{"compound": "MAB phase Mn2AlB2", "space_group": "Cmmm", "method": "r2SCAN", "crystallographic density D_x [g/cm^3]": 5.49, "energy above the lowest-energy combination of other phases [meV atom⁻¹]": -12, "E_coh [eV per atom]": 4.88, "total density of states (TDOS) at E_F [per eV per atom]": 0.36}
{"compound": "MnMo3N2", "space_group": "Imm2", "method": "r2SCAN", "B_0 [GPa]": 259}
{"compound": "Fe3VO6", "space_group": "Ibca", "method": "r2SCAN+U", "remark": "the magnetic order is undecided", "magnetic moment per atom [μB per atom]": 0.0}
{"compound": "CrIrSi2", "space_group": "Pna2_1", "method": "r2SCAN", "formation enthalpy [eV per atom]": -0.5}